First-principles data

## t-ZrO$_2$ (space group P42/nmc) co-doped with 12.5% Al and 6.25% Ti on cation sites plus 3.12% compensating V_O per O site, stress-free, Zr$_{26}$Al$_4$Ti$_2$O$_{62}$ SQS supercell, one configuration
r2SCAN results
remark: the same calculation in r2SCAN+rVV10 missed its lab check
energy difference from the polar Pca2_1 phase, E − E(Pca2_1): -49.3 meV per formula unit

## product complex of the gas-phase reaction Zr(N(CH3)2)4 + HOSiH2OSiH2OH → Zr(OSiH2OSiH2OH)(N(CH3)2)3 + HN(CH3)2, singlet; second reactant: a molecular model of a pair of neighbouring silanols; surface modeled: silica
ωB97X-D3(BJ) results
zirconium–nitrogen distance for the bond that the reaction cleaves: 2.49 Å
Mayer bond order of the Zr–N bond broken in the reaction: 0.29
hydrogen–oxygen distance for the bond that the reaction cleaves: 2.85 Å
Mayer bond order of the H–O bond broken in the reaction: 0.00
zirconium–oxygen distance for the bond that the reaction forms: 2.00 Å
Mayer bond order of the Zr–O bond formed in the reaction: 0.75

## otherwise unpassivated Ge(001)-(2×1), reaction C2H5* → H* + C2H4(g) (β-hydride elimination; the group's β H atom goes to a surface Ge atom that is two bonds from its site) at the two atoms of one dimer (Ge-C2H5 and Ge-H), 2.56 nm² supercell
transition-state theory on RPBE//r2SCAN+rVV10 results
remark: not checked against measurements; the products lie above the transition state
lg(k/s⁻¹) at 300 °C: -0.8
lg(k/s⁻¹) at 400 °C: 1.3
lg(k/s⁻¹) at 500 °C: 2.9

## bare (110) face of molybdenum, reaction MoCl5 → MoCl4* + Cl* at a full inhibitor layer of trimethoxy(propyl)silane (bound by Si(nPr)(OMe)3 → SiC5H13O2* + CH2O* + ½ H2; 2.0 per nm²), less one molecule per cell,, A = 1.54 nm², P = 10 Pa
transition-state theory on r2SCAN+rVV10 results
remark: not checked against measurements; with estimated vibrations
lg(A/s⁻¹) for the forward reaction of the adsorbed reactant, T = 400 °C: 13.2
log10[k(400 °C)/s⁻¹] for the adsorbed precursor state reacting: 10.1

## β-Si3N4(0001) with 6.0 NH2 and 6.0 NH per nm², O atom (in C8H8O2Ru; bonded to C; one of 2 alike) of the adsorbed product of the step Ru(chd)(CO)3 → Ru(chd)(CO)2* + CO (chd = 1,3-cyclohexadiene), coverage 0.67 per nm²
r2SCAN ΔSCF on r2SCAN+rVV10 geometries results
remark: its lab check passed, but had no case like this; the product may have lower forms
O 1s binding energy (referenced to the vacuum level of the adsorbate-free surface, calibrated to one measured line): 536.75 eV

## Nb(110) with 3.3×10¹⁴ F/cm² on its terrace, etch step *NbOF + *F → NbOF2(g) (the Nb is an adatom, and takes F from the terrace), 1.23 nm² supercell
rev-vdW-DF2//r2SCAN+rVV10 results
remark: not checked against measurements; a higher saddle may lie on the way; its electronic state is in doubt
activation barrier: 0.55 eV

## sinoite (Si$_2$N$_2$O), H–C defect pair (H$_{i}$–C$_{N}$), charge -1, spin 1/2, about C1 symmetry, nucleus: Si with 1 O at 1.64 Å, 3 N at 1.74 to 1.84 Å and 1 H at 1.80 Å, 1.8 Å from the atom with the most spin
PBEsol on HSE06 geometries results
remark: this charge is never the stable one
local spin population from Voronoi analysis: 0.059 electrons

## w-GaN:Sc with Sc at 8.33% of cation sites, zero stress, single Ga$_{44}$Sc$_4$N$_{48}$ SQS, monodomain state
LDA results
remark: not checked against measurements
C11: 340 GPa
C12: 141 GPa
C13: 112 GPa
C33: 357 GPa
C44: 89 GPa

## dissociative ionization of gaseous In(CF$_3$)$_2$ to In(CF$_3$)⁺ + CF$_3$ + 2e⁻ by electron impact
B2GP-PLYP-D3(BJ)//ωB97X-D3(BJ) results
remark: not checked against measurements
thermochemical reaction threshold ΔE(0 K): 8.76 eV

## am-InGaZnO$_4$, metal atom (of those within 4 Å) whose 1s level changes most at an O vacancy (charge +2)
HSE06 on r2SCAN geometries results
remark: such values missed their lab check; a learned potential made the glass; some sites include a lasting rearrangement of the glass
absolute ⁶⁷Zn C_Q (mean of 32 sites where that metal is Zn): 36.4 MHz
minimum magnitude of the ⁶⁷Zn quadrupolar coupling constant C_Q over 32 sites where that atom is Zn: 11.6 MHz
unsigned ⁶⁷Zn QCC (C_Q), max. over 32 Zn sites: 59.0 MHz
spread (1 s.d.) in the absolute value of the nuclear quadrupole coupling constant C_Q of ⁶⁷Zn among 32 sites where the atom is zinc: 14.4 MHz
size of the quadrupole coupling C_Q of ⁶⁷Zn (mean over the 12 sites where it's bonded to 3 O): 50.7 MHz
size of the quadrupole coupling C_Q of ⁶⁷Zn (mean over the 20 sites where it's bonded to 4 O): 27.8 MHz

## reaction Al(N(CH3)2)2(Cp)* → Al(N(CH3)2)2* + (Cp)* on Al-terminated θ-CuAl2(001)
rev-vdW-DF2 results
remark: this method puts whole depositions too far uphill
ΔE$_{rxn}$ (species adsorbed separately): -0.13 eV

## rhombohedral LiNbO$_3$ (space group R3c, rhombohedral), F on the O site
DD-RSH-CAM results
remark: this method missed its lab check on levels
luminescence band width at 300 K for capture of a hole by the defect with charge 0: 0.77 eV